- vacuum-separated Hf$_{0.5}$Zr$_{0.5}$O$_2$ (101) slab containing 12 cation planes and constructed from the non-centrosymmetric orthorhombic structure (space group Pca2_1), polar axis c, Hf and Zr in alternate planes, with 1 × (OH⁻ added on the positive face and H⁺ added on the negative face) per 37 Å² cell: r²SCAN+rVV10 (remark: not checked against measurements; the bare film is only metastable) H$_2$O adsorption energy per pair of charges placed on the faces, relative to the clean slab (negative if exothermic) -3.942 eV